DFT results

1. amorphous phase of In-Ga-Zn-O with 3:1:1 cation stoichiometry, nearest metal to an H on metal at an O vacancy holding one H (charge +1): r2SCAN ΔSCF (remark: not checked against measurements; a learned potential made the glass) scatter (1σ) of the core-level Zn 2p binding-energy shift (over 6 sites where that is Zn) 0.24 eV
2. a-In-Zn-O (cation ratio In:Zn = 1:5), nearest metal to an H on metal at an O vacancy holding one H (charge -1; with two electrons trapped on metals): HSE06 ΔSCF on r2SCAN geometries (remark: not checked against measurements; a learned potential made the glass; most sites may ionize in a larger cell; some sites include a lasting rearrangement of the glass; most sites are probably less stable than at charge +1) scatter (1σ) of the core-level Zn 2p binding-energy shift (over 16 sites where that is Zn) 0.29 eV